Simulation summary

When Li2GaVO4 (I-4) is calculated with HSEsol (remark: doubtful), the hole conductivity effective mass (directional harmonic mean) is 9.000 mₑ.
When monoclinic ordered Cs0.25Na0.25K0.5I (P2/m) is calculated with DFT (PBEsol), the hole conductivity effective mass (directional harmonic mean) is 0.987 mₑ, the shear modulus (VRH average) is 5.73 GPa, the Young's modulus E in the Hill approximation is 14.88 GPa, the VRH Poisson's ratio is 0.298 and the longitudinal acoustic velocity (polycrystalline average) is 2.386 km/s.
We ran PBEsol+D3(BJ) on orthorhombic Ba3Zn2O5 (Immm) (remark: doubtful: the gap is so narrow that the bands may be inverted) and found that its hole conductivity effective mass (directional harmonic mean) is 1.720 mₑ.
We ran r2SCAN meta-GGA on tetragonal In4BAs5 (I-4) and found that its hole conductivity effective mass (directional harmonic mean) is 0.089 mₑ.